DFT results

B₂In₂PAs₃ (space group Cm, no. 8)
functional: HSE06
atomic volume: 19.9 A^3/atom

Mo₄SnPN₂ (space group P6̄m2, no. 187)
functional: HISS
atomic volume: 13.6 A^3/atom

Ga₄N₃As (space group P3m1, no. 156), under uniaxial strain of -1.5% in the [11̄00] direction
functional: HSE06
atomic volume: 13.7 A^3/atom

NbSn (space group P2₁3, no. 198)
functional: GGA-PBEsol
atomic volume: 19.7 A^3/atom

La₂CdO₂ (space group I4/mmm, no. 139)
functional: vdW-DF3-opt1
atomic volume: 22.2 A^3/atom

AlB₂PAs₂ (space group Imm2, no. 44), at 10 gigapascals
functional: GGA-PBEsol
atomic volume: 14.6 A^3/atom

CaAgAl₄Ge₂ (space group R3̄m, no. 166)
functional: HSE06
atomic volume: 20.5 A^3/atom

Hf2CrMn3 (space group R-3m), -0.75% uniaxial strain along [1-100]
functional: MACE-MPA-0 (machine-learned potential)
atomic volume: 14.5 A^3/atom

HfTaMg₂ (space group P4/mmm, no. 123)
functional: OFR2
atomic volume: 19.6 A^3/atom

Mg₆PtAg (space group I4/mmm, no. 139)
functional: PET-OMat-S (machine-learned potential)
atomic volume: 19.5 A^3/atom

TeS₂ (space group R3̄m, no. 166), (0001) biaxial strain, ε = -3%
functional: LDA
atomic volume: 22.7 A^3/atom

AlLa (space group Pm-3m)
functional: r2SCAN+D3(BJ)
atomic volume: 27.1 A^3/atom